We ran HSE on monoclinic CsTlFe2Cl8 [C2/m] and found that its calculated minimum direct energy gap is 3.40 eV and its calculated E_g (with SOC) is 3.33 eV.
We ran HSE on rhombohedral B6Sb [R-3m] and found that its calculated minimum direct energy gap is 3.18 eV, its calculated E_g (with SOC) is 2.89 eV and its calculated E_g^dir (with SOC) is 3.18 eV.
When monoclinic Rb2Mn2US6 [C2/m] is calculated with HSE, the calculated minimum direct energy gap is 0.06 eV.
We ran HSE on CsPuSnTe3 [P21/m] and found that its calculated minimum direct energy gap is 1.33 eV.
When TlUBr4 [C2/c] is calculated with HSE, the calculated minimum direct energy gap is 0.20 eV.
When monoclinic Y3BiO3 [C2/m] is calculated with r²SCAN, the calculated minimum direct energy gap is 1.02 eV and the calculated E_g (with SOC) is 0.47 eV.
We ran r2SCAN+rVV10 on C4H5N3I2 [P-1] and found that its calculated minimum direct energy gap is 3.79 eV and its calculated E_g (with SOC) is 3.72 eV.
We ran HSE on Rb2Hg2PdCl8 [C2/m] and found that its calculated minimum direct energy gap is 3.31 eV, its calculated E_g (with SOC) is 3.24 eV and its calculated E_g^dir (with SOC) is 3.27 eV.
When orthorhombic Ba2CeHgSe5 [Cmc2_1] is calculated with r2SCAN+rVV10, the calculated minimum direct energy gap is 0.57 eV and the calculated E_g (with SOC) is 0.42 eV.
We ran HSE on monoclinic CoGeS [P2_1/c] and found that its calculated minimum direct energy gap is 0.77 eV and its calculated E_g (with SOC) is 0.42 eV.
We ran HSE on triclinic MnFeTi2O6 [P1] and found that its calculated minimum direct energy gap is 2.66 eV.
We ran r2SCAN+U on monoclinic ZnNiF5 [P2_1/c] and found that its calculated minimum direct energy gap is 1.32 eV.